DFT results

formula & case & theory & remark & result \\
\hline
Ga interstitial near the amorphous Al2O3/amorphous InGaZn4O7 interface & 4.7 Å into the amorphous Al2O3 from interface 1, bonded to 5 O at charge +3, bonded to 1 Al + 2 O at charge +1 & HSE06 & one site in one model; one charge is only metastable; not converged with the cell's size; this method missed its lab check & thermodynamic charge-state transition energy (+3/+2) measured from the valence band top of amorphous InGaZn4O7 3.58 eV; conduction band minimum of amorphous InGaZn4O7 minus the (+3/+2) charge transition level -1.10 eV; thermodynamic charge-state transition energy (+3/+2) measured from the valence band top of amorphous Al2O3 3.69 eV; conduction band minimum of amorphous Al2O3 minus the (+3/+2) charge transition level 1.74 eV; thermodynamic charge-state transition energy (+3/+1) measured from the valence band top of amorphous InGaZn4O7 2.86 eV; conduction band minimum of amorphous InGaZn4O7 minus the (+3/+1) charge transition level -0.39 eV \\
In on Hf's site near the interface of amorphous HfO2 on amorphous InGaZn4O7 & 0.7 Å into the amorphous HfO2 from interface 1, at a site bonded to 5 O & HISS & one site in one model; a metastable level in HSE06; involves a charge at which the stack's own anions bond to each other; the same calculation in HSE06 missed its lab check & thermodynamic charge-state transition energy (+1/0) measured from the valence band top of amorphous InGaZn4O7 2.17 eV \\